Calculated properties

RbNaMnCl4 (space group P21/m) | r2SCAN+U+rVV10 | enthalpy of formation -1.90 eV/atom
KNaCuSi4O10 (space group P-1) | r2SCAN+U | enthalpy of formation -2.70 eV/atom
tetragonal intermetallic HfZrAl2 (space group P4/mmm, no. 123) | r²SCAN | enthalpy of formation -0.43 eV/atom
Cs2TaI6 (space group Fm-3m) | r2SCAN+rVV10 | enthalpy of formation -1.13 eV/atom
trigonal dimanganese nitride (space group P-31m, no. 162) | r²SCAN | enthalpy of formation -0.45 eV/atom
tetragonal silver gold antimonide Ag2Au8Sb (space group P4/mmm, no. 123) | r²SCAN | enthalpy of formation 0.00 eV/atom
Y3RhPt2In2Sn (space group Amm2) | r²SCAN | enthalpy of formation -1.08 eV/atom
Ca(OH)F (space group Pmn21) | r²SCAN | enthalpy of formation -2.84 eV/atom